When Ta4V3W6Al3 (No. 25) is calculated with r²SCAN, the average volume per atom is 15.7 A^3/atom.